crystal	space group	functional	DOS within ~0.2 eV of EF [states/eV per atom]	degree of spin polarisation around EF [%]	largest single-site spin moment (m_max) [μ_B]
rutile vanadium(IV) oxide	P4₂/mnm, no. 136	DFT-PBEsol	0.507	83.18	0.802